| crystal | method | remark | result |
|---|---|---|---|
| MgPd(110)/BiFeO3(11-20) | r2SCAN+rVV10 | this method failed a lab check: work of separation | work of separation 2.00 J/m² |
| InGaSb2(100) [zincblende (110)]/TiO2(110) [P42/mnm] | r2SCAN+rVV10 | - | work of separation 0.72 J/m²; shortest distance across 2.26 Å; interface dipole -0.43 eV |
| MgGeP2(110)/ZnSiAs2(110), lattice match 2 | r2SCAN+rVV10 | - | work of separation 1.15 J/m²; shortest distance across 2.23 Å; interface dipole -0.15 eV |
| Pmc21 AlGaN2(100) [wurtzite (11-20)] on Cmc21 Zn2PN3(100) | r2SCAN+rVV10 | - | work of separation 4.14 J/m²; shortest distance across 1.94 Å; interface dipole 0.73 eV |
| PdCoO2(01-12)/ZnGa2O4(110) | r2SCAN+rVV10 | this method failed a lab check: work of separation | work of separation 1.33 J/m² |
| ZrMo2(110)/Hf5Si3(10-10) | r2SCAN+rVV10 | - | work of separation 5.56 J/m²; shortest distance across 2.45 Å; contact potential 0.12 eV |
| interface between Co(0001) and Sr-terminated orthorhombic perovskite-structured SrZrO3(101) | r2SCAN+rVV10 | this method failed a lab check: a work of adhesion's change between two substrates | work of separation 1.42 J/m²; work of adhesion (at most twice the metal's surface energy) 1.42 J/m²; contact angle 116 degrees |
| Ca4P2O(001)/PbS(100) | r2SCAN+rVV10 | - | work of separation 0.84 J/m²; shortest distance across 2.71 Å; interface dipole -0.86 eV |